Calculated properties

## AlTaO4 (space group Cmc21)
PBEsol results
formation energy: -2.72 eV/atom